Simulation summary

We ran r²SCAN on MnSc24Se24S23 in P1 and found that its density is 4.04 g/cm³, its energy above competing phases is 124 meV/atom and its cohesive energy is 4.84 eV/atom.